NbW₂MoSe₈ (No. 25), Nbᵢ[0] defect, 24-atom simulation cell, with respect to the elemental phases by PET-OMat-S (machine-learned potential) (remark: doubtful: it includes the strain energy of another functional's geometry) → defect formation energy 3.16 eV
ZrV2W3Si3 (Amm2) by DFT-r2SCAN → V/N 15.0 Å³ per atom
PbSiGe₂ (No. 115), Ga_Pb defect, 12.5% Ga substitution by AM05 (remark: doubtful) → electronic density of states near the Fermi level (within about 0.4 eV) 0.154 states/eV per atom
InGaMgO₄ (No. 160), (11-20) surface plane, film 5.0 angstroms in thickness by DFT-PBEsol → mean nearest-neighbor separation 1.944 Å, extent of the slab's atomic coordinates along the surface normal 3.520 Å, shortest interatomic distance d_min 1.862 Å